DFT results

Q: What does LAK on r²SCAN geometries give for interstitial H (charge 0; as H on metal; nearest metals Zn at 1.8 Å, In at 2.4 Å, Zn at 2.6 Å, In at 2.7 Å and Zn at 2.8 Å) in low-density a-InGaZnO4 (ρ = 5.24 g/cm³) (remark: not checked against measurements; a learned potential made the glass; the structure isn't a minimum in HSE06; this form is never the stable one in HSE06)?
A: The standard deviation of the whole ESR pattern from In, Ga and H hyperfine splittings is 19.7 mT, the standard deviation of the whole ESR pattern from In, Ga and H hyperfine splittings (without the nucleus that adds most) is 13.4 mT and the participation ratio of the spin (as a share of a cell of about 170 atoms) is 0.038.

Q: What does DFT (r2SCAN) give for an O vacancy (charge +1; the missing O was bonded to 5 Zn; nearest metals Zn at 2.2 Å, Zn at 2.2 Å, Zn at 2.3 Å, Zn at 2.4 Å and Zn at 2.7 Å) in amorphous Ga-Zn oxide (Ga:Zn = 1:5) (remark: not checked against measurements; a learned potential made the glass; it may ionize in a larger cell; this form is never the stable one in HSE06)?
A: The standard deviation of the whole ESR pattern from In, Ga and H hyperfine splittings is 2.5 mT, the standard deviation of the whole ESR pattern from In, Ga and H hyperfine splittings (without the nucleus that adds most) is 1.5 mT and the participation ratio of the spin (as a share of a cell of about 150 atoms) is 0.092.

Task: estimate the HSE06 on r²SCAN geometries result for an O vacancy (charge +1; the missing O was bonded to 3 Ga; nearest metals Ga at 1.7 Å, Ga at 1.9 Å, Ga at 2.1 Å, Ga at 3.0 Å and Ga at 3.5 Å) in amorphous form of Ga2O3 (remark: not checked against measurements; a learned potential made the glass; this form is never the stable one in HSE06).
Answer: standard deviation of the whole ESR pattern from In, Ga and H hyperfine splittings 70.1 mT, standard deviation of the whole ESR pattern from In, Ga and H hyperfine splittings (without the nucleus that adds most) 13.4 mT and participation ratio of the spin (as a share of a cell of about 180 atoms) 0.037

Q: What does LAK on r²SCAN geometries give for interstitial H (charge 0; as H on metal; nearest metals Zn at 1.6 Å, Zn at 1.7 Å, Zn at 1.9 Å, Zn at 3.2 Å and Zn at 3.2 Å) in amorphous 2:1:3 indium-gallium-zinc oxide (remark: not checked against measurements; a learned potential made the glass; the structure isn't a minimum in HSE06; this form is never the stable one in HSE06)?
A: The standard deviation of the whole ESR pattern from In, Ga and H hyperfine splittings is 11.9 mT, the standard deviation of the whole ESR pattern from In, Ga and H hyperfine splittings (without the nucleus that adds most) is 9.1 mT and the participation ratio of the spin (as a share of a cell of about 160 atoms) is 0.073.